crystal  system  theory  remark  ε(+1/0) − E_VBM, Si0.75Ge0.25 [eV]  ε(0/-1) − E_VBM, Si0.75Ge0.25 [eV]
near-interface Si vacancy in SiO2/Si0.75Ge0.25(001) with the Si0.75Ge0.25 strained to match Si  5.0 angstroms inside the Si0.75Ge0.25 from interface 1, at a site with 1 Ge and 3 Si bonds  HISS  one site in one model; a nearby site is lower; a lower state of another sort isn't counted; not converged with the cell's size; the same calculation in HSE06 missed its lab check  0.41  0.36
a Si vacancy near the interface of pseudomorphic Si on Si0.75Ge0.25(001)  7.6 Å into the Si0.75Ge0.25 from interface 1, at a site bonded to 1 Ge + 3 Si  HISS  one site in one model; a broken-symmetry spin state; the same calculation in HSE06 missed its lab check  0.10  0.72